Computed values

1. orthorhombic Sc4SnSbN in Cmcm: r²SCAN main component V_zz of the EFG tensor at Sn -2.79 ×10²¹ V/m², Sn quadrupolar asymmetry parameter η_Q 0.04, main component V_zz of the EFG tensor at Sb -3.43 ×10²¹ V/m², Sb quadrupolar asymmetry parameter η_Q 0.06, Sb quadrupolar coupling magnitude 45.1 MHz, max. NQR freq. (Sb) 13.5 MHz
2. Y7Pd2Te2 in Imm2: r²SCAN main component V_zz of the EFG tensor at Pd 11.5 ×10²¹ V/m², Pd quadrupolar asymmetry parameter η_Q 0.29, Pd quadrupolar coupling magnitude 184 MHz, max. NQR freq. (Pd) 54.3 MHz
3. orthorhombic YB in Pnma: r²SCAN main component V_zz of the EFG tensor at B -0.99 ×10²¹ V/m², B quadrupolar asymmetry parameter η_Q 0.65, B quadrupolar coupling magnitude 0.974 MHz, max. NQR freq. (B) 0.520 MHz
4. tetragonal HfFeCoSi2 in I-4m2: r²SCAN main component V_zz of the EFG tensor at Co 0.59 ×10²¹ V/m², Co quadrupolar asymmetry parameter η_Q 0.00, Co quadrupolar coupling magnitude 5.98 MHz, max. NQR freq. (Co) 1.28 MHz, main component V_zz of the EFG tensor at Si 1.18 ×10²¹ V/m², Si quadrupolar asymmetry parameter η_Q 0.70
5. B33 TiNi in Cmcm: r²SCAN main component V_zz of the EFG tensor at Ti 1.69 ×10²¹ V/m², Ti quadrupolar asymmetry parameter η_Q 0.69, Ti quadrupolar coupling magnitude 10.1 MHz, max. NQR freq. (Ti) 2.05 MHz, main component V_zz of the EFG tensor at Ni 3.77 ×10²¹ V/m², Ni quadrupolar asymmetry parameter η_Q 0.43
6. orthorhombic K2UAs2O9 in Pmmn: r²SCAN main component V_zz of the EFG tensor at U 97.0 ×10²¹ V/m², U quadrupolar asymmetry parameter η_Q 0.08
7. monoclinic Tl2BeI4 in P21: r2SCAN+rVV10 main component V_zz of the EFG tensor at Be 0.028 ×10²¹ V/m², Be quadrupolar asymmetry parameter η_Q 0.55, Be quadrupolar coupling magnitude 0.036 MHz, max. NQR freq. (Be) 0.019 MHz
8. tetragonal Ba4Co2Se4I5 in I4/m: r2SCAN+rVV10 main component V_zz of the EFG tensor at Ba -4.28 ×10²¹ V/m², Ba quadrupolar asymmetry parameter η_Q 0.80, Ba quadrupolar coupling magnitude 24.4 MHz, max. NQR freq. (Ba) 13.5 MHz, main component V_zz of the EFG tensor at Co 9.96 ×10²¹ V/m², Co quadrupolar asymmetry parameter η_Q 0.00